Computed values

O_i at the asymmetric 104° (2 -3 5)/(-1 0 -1) GB in NiSi (MnP type) (rank 3 among 156 sites, lowest MLIP energy first, solute density 0.79 nm⁻²) was studied in PBEsol (remark: not checked against measurements; the solute changed the boundary's structure; may depend on the cell's size), where its impurity segregation energy measured from its most stable position in bulk NiSi (negative if trapped) equals -2.08 eV.